First-principles data

transition-state theory on rev-vdW-DF2//r²SCAN+rVV10 gives the reaction Ru(tmm)(CO)3 → Ru(tmm)(CO)2* + CO (Ru(tmm)(CO)3 = tricarbonyl(trimethylenemethane)ruthenium) on AlN(0001), with NH2 on three in four of the top Al atoms and NH3 on the rest (1.00 nm² cell, gas at 10 Pa) (remark: this method missed its lab check on sticking probabilities; the polar slab has an unscreened field; the saddle may be that of another motion) a log10 of the net rate per site in s⁻¹, ignoring competing reactions (150 °C) of -16.2, a log10 of the net rate per site in s⁻¹, ignoring competing reactions (250 °C) of -13.1, a log10 of the net rate per site in s⁻¹, ignoring competing reactions (350 °C) of -10.9 and a log10 of the net rate per site in s⁻¹, ignoring competing reactions (450 °C) of -9.3.
transition-state theory on ωB97M-V//r²SCAN+rVV10 predicts that the reaction MoOCl4 → MoOCl3* + Cl* on bare amorphous HfO2 substrate (1.19 nm² surface unit cell, gas-phase pressure of 10 Pa) (remark: r2SCAN+rVV10 missed its lab check on sticking probabilities; an upper limit; no saddle was found; one patch of a glass that a learned potential made; other bonds change too; the adsorbed molecule has a nearly broken bond) has a log10 of the net rate per site in s⁻¹, ignoring competing reactions (150 °C) of 4.2, a log10 of the net rate per site in s⁻¹, ignoring competing reactions (250 °C) of 4.2, a log10 of the net rate per site in s⁻¹, ignoring competing reactions (350 °C) of 4.1 and a log10 of the net rate per site in s⁻¹, ignoring competing reactions (450 °C) of 4.1.
transition-state theory on HSE06-D3(BJ)//r²SCAN+rVV10 predicts that the reaction O-H* + MoO2Cl2 → O-MoO2Cl* + HCl at a full inhibitor layer of butanethiol (bound by BuSH + OH* → C4H9S* + H2O; 3.0 per nm²), less one molecule per cell, on hydroxylated monoclinic ZrO2(-111), with 4.5 bridging OH per nm² (1.33 nm² cell, gas at 10 Pa) (remark: not checked against measurements; from a constrained structure, not a true saddle; the products lie above the transition state; the separated products may be too high; with estimated vibrations) has a log10 of the net rate per site in s⁻¹, ignoring competing reactions (250 °C) of -1.7, a log10 of the net rate per site in s⁻¹, ignoring competing reactions (400 °C) of 1.6 and a log10 of the net rate per site in s⁻¹, ignoring competing reactions (550 °C) of 3.6.
transition-state theory on r²SCAN+rVV10 gives the reaction [C2H3O2]* + Hf(NMe2)4 → NMe2* + [C2H3O2]Hf(NMe2)3* (Hf(NMe2)4 = tetrakis(dimethylamido)hafnium) at a full inhibitor layer of acetic acid (bound by AcOH + OH* → C2H3O2* + H2O; 5.4 per nm²), less one molecule per cell, on amorphous Al2O3 with 7.2 OH per nm² (1.11 nm² cell, gas at 10 Pa) (remark: not checked against measurements; in the adsorbed product the ligand only bridges to the surface; one patch of a glass that a learned potential made; the product can fall back, so it assumes a further step that takes 1 s; the reference layer relaxed to a lower form; the slab has a lower form; with estimated vibrations) a log10 of the net rate per site in s⁻¹, ignoring competing reactions (150 °C) of -15.3, a log10 of the net rate per site in s⁻¹, ignoring competing reactions (250 °C) of -13.7 and a log10 of the net rate per site in s⁻¹, ignoring competing reactions (350 °C) of -14.0.